Computed values

When rhombohedral lithium osmate (LiOsO3) in R-3c ((0001) plane strained biaxially by +0.75%) is calculated with LAK, the calculated energy gap is 0.00 eV.